DFT results

Within r²SCANh, rhombohedral Ca8In16O31S [R3m] is found to have a magnetization M of 0.0 μB/atom.
the (111) tetragonal Ta3Si2 surface [P4/mbm] was studied in DFT (r2SCAN), where its E_vac − EF equals 4.5 eV.
orthorhombic Sr2MgP2 [Cmc21] was studied in hybrid DFT (HSE06), where its volume equals 27 Å3/atom.
Within DFT (r2SCAN), orthorhombic TbAsS [Pnma] is found to have an elongation of the equilibrium crystal shape of 1.09, a degree of flatness of the equilibrium particle shape of 1.214, a Wulff area fraction of the main facet family of 51 %, a mean surface energy of the equilibrium morphology of 0.73 J m⁻², an E_form (5 nm NP) of -1.691 eV per atom and a Wulff crystal sphericity of 0.90.
CeCo2GeC [Cmcm] was studied in DFT (r2SCAN) (remark: the magnetic order is undecided), where its magnetization M equals 0.0 μB/atom.
rhombohedral Pb2Sn2SbP2 [R-3m] was studied in r²SCAN+rVV10, where its magnetization M equals 0.0 μB/atom.
Within DFT (PBEsol), the (102) orthorhombic Nb12InSn3 surface [Pmmm] is found to have an E_surf of 2.2 J m⁻².
rhombohedral Zr3MnFe8 [R3m] was studied in DFT (r2SCAN), where its calculated bandgap energy equals 0.0 eV.